1. W₃Si (space group P4₂/nbc): PBEsol density of states N(E) averaged over approximately E_F ± 0.4 eV 0.542 states/eV per atom
2. Fe₂Co₃Ag₃ (space group P4mm), +1.5% strain along the [001] axis, no transverse cell relaxation: PBEsol density of states N(E) averaged over approximately E_F ± 0.2 eV 0.794 states/eV per atom, highest spin moment of any atom 2.843 Bohr magnetons
3. YSc2AlN4 (space group Cm): PBEsol ⟨d⟩ from the Al site to its 6 NNs 2.152 Å
4. CaMg₂PBi (space group P3m1), biaxial ε_∥ = +3.6%, (11-20) plane: WC volume per atom 26.7 Å³/atom
5. Pb4Sn3Se7 (space group R-3m), +1% biaxial strain in the (0001) plane: LDA elastic strain energy 1.246 meV/atom, average in-plane stress (tensile positive) 0.768 GPa
6. LiBiSeTe (space group Pmn2₁), uniaxial [001] strain of +3%: PBEsol lattice parameter along the a axis 4.403 Å, lattice constant b 11.56 Å, unit-cell parameter c 4.299 Å, crystal density 6.412 g/cm^3, average nearest-neighbour interatomic distance 2.693 Å, minimum first-shell distance around Bi 2.771 Å
7. SrAl₂HfO₆ (space group P4/mmm): GW (G0W0 from PBE) computed lowest direct band-gap energy E_dir 4.391 eV
8. ScInO₃ (space group R32), +1% strain along the [1-100] axis, no transverse cell relaxation: SevenNet-l3i5 (machine-learned potential) elastic strain energy 1.041 meV/atom, uniaxial stress (tension positive) 2.622 GPa
9. PtNiGe₂ (space group Pmn2₁), biaxial ε_∥ = -0.5%, (001) plane: WC volume per atom 14.9 Å³/atom
10. FeCo3Ni3Ge (space group P4mm): MACE-MPA-0 (machine-learned potential) heat of formation -0.11 eV/atom
11. NiTaP2 (space group Pnma): PBE heat of formation -0.71 eV/atom
12. Li₃MnB₃O₇ (space group P-1): r2SCAN highest spin moment of any atom 4.560 Bohr magnetons
13. AlBP₂ (space group P3m1), biaxial ε_∥ = +1%, (0001) plane: SCAN average electron effective mass 0.41 m_e
14. Sr₂ZrRuO₆ (space group C2/m): PBEsol heat of formation -2.65 eV/atom
15. C15 ZrZn₂ (space group Fd-3m), -3% strain along the [001] axis, no transverse cell relaxation: PBEsol (remark: doubtful) uniaxial stress (tension positive) -6.770 GPa
16. BaMg₂Pb (space group P4/mmm): PET-MAD-S 1.6 (machine-learned potential) bulk modulus K 27 GPa